Simulation summary

Bi_{V} in WVS4 (space group #187) (substituted fraction x = 1/4) was studied in PBE+D3(BJ), where its total magnetization of the cell equals 0.003 μ_B and its maximum atom-resolved spin moment equals 0.000 μ_B.
S substituting for Se in Se (space group Pbam) (1 in 32) was studied in RPBE (remark: doubtful), where its DOS within ~0.4 eV of EF equals 0.433 states/eV per atom.